First-principles data

DFT-PBEsol predicts that Mo3Ru3Al5 in Cm, monoclinic (under biaxial strain of +2.4% in the (001) plane) has a longest Ru–X distance (X = first-shell neighbor) of 2.905 Å and a strain component in the direction normal to (001) of -2.646 %.

DFT-PBEsol predicts that RuCuAl2 in Cmmm, orthorhombic (under biaxial strain of -1.5% in the (100) plane) has a longest Ru–X distance (X = first-shell neighbor) of 3.008 Å and a strain component in the direction normal to (100) of 1.990 %.

rev-vdW-DF2 predicts that ordered RuCl1.5Br1.5 in Amm2, orthorhombic (+3% [100] uniaxial strain) has a longest Ru–X distance (X = first-shell neighbor) of 2.493 Å and a mean lateral strain ε_lat of -0.686 %.

DFT-PBE predicts that Ru2GeSi in P21 (-0.75% uniaxial strain along [010]) has a longest Ru–X distance (X = first-shell neighbor) of 2.983 Å and a mean lateral strain ε_lat of 0.277 %.

DFT-r2SCAN predicts that marcasite-type ruthenium diantimonide (under biaxial strain of -2% in the (001) plane) has a longest Ru–X distance (X = first-shell neighbor) of 2.636 Å and a strain component in the direction normal to (001) of 1.232 %.

DFT-PBEsol predicts that RuCuAl in Fmmm, orthorhombic has a longest Ru–X distance (X = first-shell neighbor) of 2.947 Å.

DFT-r2SCAN gives Ru3Pt in Imm2 (+1.5% biaxial strain in the (001) plane) a longest Ru–X distance (X = first-shell neighbor) of 2.770 Å and a strain component in the direction normal to (001) of -1.059 %.

DFT-PBEsol predicts that RuOS in Pmn21, orthorhombic (under biaxial strain of -1.6% in the (001) plane) has a longest Ru–X distance (X = first-shell neighbor) of 2.270 Å and a strain component in the direction normal to (001) of 1.478 %.

DFT-PBEsol predicts that KLaRu2O6 in Amm2 (+1.2% biaxial strain in the (001) plane) has a longest Ru–X distance (X = first-shell neighbor) of 2.065 Å and a strain component in the direction normal to (001) of -1.235 %.

DFT-PBEsol gives NbRuRhCo in Pmmm a longest Ru–X distance (X = first-shell neighbor) of 2.679 Å.

DFT-PBEsol predicts that V3RuCo2Si3 in Imm2 (+2.4% biaxial strain in the (001) plane) has a longest Ru–X distance (X = first-shell neighbor) of 2.523 Å and a strain component in the direction normal to (001) of -2.188 %.

DFT-PBEsol gives WRuO4 in Cmmm, orthorhombic (under biaxial strain of -1% in the (010) plane) a longest Ru–X distance (X = first-shell neighbor) of 1.991 Å and a strain component in the direction normal to (010) of 0.405 %.

DFT-PBEsol gives RuCo2PtAl4 in Cmmm, orthorhombic (under biaxial strain of -0.5% in the (001) plane) a longest Ru–X distance (X = first-shell neighbor) of 2.544 Å and a strain component in the direction normal to (001) of 0.533 %.

DFT-PBEsol gives RuCo4Ni2 in Cm, monoclinic (under biaxial strain of +0.8% in the (010) plane) a longest Ru–X distance (X = first-shell neighbor) of 2.563 Å and a strain component in the direction normal to (010) of -0.516 %.

DFT-PBEsol gives RuTiS4 in Cmmm, orthorhombic a longest Ru–X distance (X = first-shell neighbor) of 2.349 Å.

DFT-PBEsol gives Ta2Ru2IrCo3 in C2/m, monoclinic (under biaxial strain of +1.5% in the (001) plane) a longest Ru–X distance (X = first-shell neighbor) of 2.703 Å and a strain component in the direction normal to (001) of -0.845 %.

DFT-r2SCAN gives Ru2Rh in C2/c, monoclinic (+1.2% [001] uniaxial strain) a longest Ru–X distance (X = first-shell neighbor) of 2.713 Å and a mean lateral strain ε_lat of -0.353 %.

DFT-PBE predicts that RbRu2Ge2 in Fddd, orthorhombic (under biaxial strain of -1% in the (100) plane) has a longest Ru–X distance (X = first-shell neighbor) of 2.441 Å and a strain component in the direction normal to (100) of 1.404 %.

DFT-r2SCAN predicts that TaRuIrCo in Pmmm, orthorhombic (-0.8% [100] uniaxial strain) has a longest Ru–X distance (X = first-shell neighbor) of 2.716 Å and a mean lateral strain ε_lat of 0.308 %.

DFT-r2SCAN gives Ti3TaNb4Ru8 in P4mm (remark: doubtful) a longest Ru–X distance (X = first-shell neighbor) of 3.403 Å.

DFT-PBEsol predicts that marcasite-type ruthenium diphosphide in Pnnm, orthorhombic (under biaxial strain of -3% in the (100) plane) has a longest Ru–X distance (X = first-shell neighbor) of 2.348 Å and a strain component in the direction normal to (100) of 2.061 %.